Calculated properties

According to DD-r2SCANH, Cs2H2Te [C2/c] has a calculated band gap of 4.63 eV.